crystal & system & functional & remark & result \\
\hline
interstitial O near the interface of amorphous Al2O3 on amorphous InGaZnO4 & 1.5 Å into the amorphous InGaZnO4 from interface 1, bonded to 1 O at charge +2, bonded to 1 Al + 1 Ga at charge -2 & HISS & one site in one model; a metastable level in HSE06; includes a wider rearrangement of the stack; not converged with the cell's size; the same calculation in HSE06 missed its lab check & thermodynamic transition level ε(+1/0) relative to the valence band maximum of amorphous InGaZnO₄ 2.43 eV \\
elementary step HCN* → CH* + N* over the silicon-terminated (021) facet of C49-phase TiSi₂ (axis convention a < c < b) & - & RPBE//rev-vdW-DF2 & - & intrinsic activation energy of the surface step, from the adsorbed reactant 0.72 eV; ETS − E(gas-phase reactant) -0.40 eV \\
TS1 for H₃PO₄-assisted Si–N hydrolysis of Si(OH)₃-N(SiH₃)₂ (Si3N4 cluster model) in water & 3 further explicit waters, etchant at 1 mol/L, associative path; at this point: Si-O forms & B3LYP-D4/C-PCM & - & interatomic distance r(Si-N) for the bond to the departing group 1.862 Å; magnitude of the imaginary wavenumber 40 1/cm; length of the partially formed Si-O bond 2.773 Å; entering group–reaction centre–leaving group angle 170 deg \\
rutile cell of 8 TiO₂ formula units with 2 Ti replaced with Al and 1 O atom removed & lowest-energy arrangement considered, -2% biaxial epitaxial strain, (100) film, SG P1, axes as in ideal rutile & DFT-LDA & not checked against measurements; undoped rutile TiO2 comes out much too soft; includes local shifts around the defects & site-averaged Ti polar displacement δa 0.030 Å; mean Ti polar displacement ⟨ub⟩ 0.025 Å; c component of the average Ti polar displacement 0.035 Å; ionic polarization calculated from formal charges 9.9 μC/cm2 \\